* β-quartz SiO2, under biaxial strain of +3% in the (11-20) plane, other dimensions fixed: BKS (force field) energy relative to the unstrained cell 29.11 meV/atom, mean in-plane stress, positive in tension 10.72 GPa
* SnGeSeTe (space group Pmn21), uniaxially strained by +2% along [001]: rev-vdW-DF2 energy relative to the unstrained cell 0.625 meV/atom, uniaxial stress, positive in tension 0.404 GPa